Computed values

PBEsol run on SrBiF₅ (010) [C2/c], 8.0-Å-thick slab finished: CBM depth below vacuum = 1.7 eV